Calculated properties

Neutral V_Zr (site 2 of 2) in a sheet of Se8 Ta1 Zr3 (36 atoms per supercell) was studied in DFT-PBEsol, where its workfunction equals 5.63 eV.
The (112̄0) surface of Ni2 P2 Ta1 (#164) (14.6 Å slab) was studied in DFT-r2SCAN, where its theoretical bandgap equals 0.00 eV.
La2 Sr2 Zn1 (#69) was studied in DFT-r2SCAN, where its V/N equals 40.4 Å³ per atom.
Sn substituting for Ti in AlB2-type TiB2 (P6/mmm) (1 in 8) was studied in r2SCAN+SOC, where its near-Fermi-level density of states (DOS, window half-width ≈ 0.4 eV) equals 0.172 states/eV per atom.
Within DFT-r2SCAN, Ge7 S2 Se4 Te1 (#160) is found to have a unit-cell parameter a of 3.917 Å and a unit-cell parameter c of 74.39 Å.
Al2 Ge1 Ni2 Ta1 (#139) was studied in SCAN (remark: doubtful: it includes the strain energy of another functional's geometry), where its energy of mixing ΔE_mix (reference states: TaNi₂Al₃ and TaNi₂Ge₃, both in space group P4/mmm) equals -62.20 meV/atom.
A neutral Ga vacancy in Ti2Ga (I4/mmm) (27-atom cell, Ga-rich) was studied in PET-OMat-S (machine-learned potential), where its formation energy E_f equals 1.97 eV.
Within PET-OMAD-S (machine-learned potential), Ag1 Al1 Sc1 (#190) (remark: doubtful) is found to have an elastic stiffness constant C44 of 65.58 GPa, a highest Γ-point phonon frequency of the simulation cell of 285.2 cm-1, a Hill-averaged Poisson ratio of 0.318, a longitudinal wave velocity of the polycrystalline aggregate of 5.004 km s⁻¹, a transverse sound velocity v_t of the polycrystalline aggregate of 2.587 km s⁻¹ and a Debye temperature Θ_D from the average sound velocity of 328.0 K.
Within DFT-r2SCAN, Al16 As9 Ga9 P18 Pb2 (#44) (intermediate pair) (remark: doubtful: the moment doesn't fit the electron count, so bands are partly filled on this k-mesh) is found to have a theoretical maximum bandgap in the neighbourhood of the Fermi energy of 0.991 eV and a theoretical HOMO-LUMO energy gap ΔE_HL of 0.000 eV.
Pb_Na in Li1 Na1 S1 (#129) (12.5% Pb-doped) was studied in MGGAC, where its total spin magnetic moment of the cell equals 0.998 μ_B and its maximum site-projected spin moment equals 0.311 μ_B.
Nb2 S4 Se2 W1 (#8) was studied in PET-OMAD-S (machine-learned potential) (remark: doubtful: it includes the strain energy of another functional's geometry), where its ΔH_f equals -0.97 eV per atom.
Br2 Cl4 K2 Mn1 (#139) was studied in WC, where its theoretical bandgap equals 0.61 eV.
A neutral Pt-on-Ga antisite in CaPtGa (P-6m2) (36-atom cell) was studied in DFT-PBEsol, where its near-Fermi-level density of states (DOS, window half-width ≈ 0.4 eV) equals 0.525 states/eV per atom.
A neutral Ba vacancy (9-fold site) in Ba8Bi5Se (I-4) (28-atom cell) was studied in DFT-r2SCAN, where its near-Fermi-level density of states (DOS, window half-width ≈ 0.4 eV) equals 0.729 states/eV per atom.
The (010) surface of TaRh6Pt5 (Cmmm) (5.8 Å film) was studied in DFT-r2SCAN, where its workfunction equals 5.11 eV.
Ra1 Te1 (#225) was studied in DFT-HSE06, where its V/N equals 47.4 Å³ per atom.